F-transfer step from adsorbed PF<sub>2</sub>O to the Co(0001) surface, PF<sub>2</sub>O* → PFO* + F* by rev-vdW-DF2 => length of the breaking P-F bond in the transition state 2.35 Å, TS imaginary mode frequency with a frozen slab (absolute value) 178 cm-1, q<sub>ads</sub>(TS), net Bader charge -0.84 e, ZPVE correction to the forward barrier height -0.05 eV